Calculations on BaCu<sub>2</sub>ThTe<sub>4</sub> (C2/m, monoclinic) (element: Cu) with PBEsol, harmonic yield a PBEsol rms displacement of Cu along one axis at 298 K of 0.166 Å.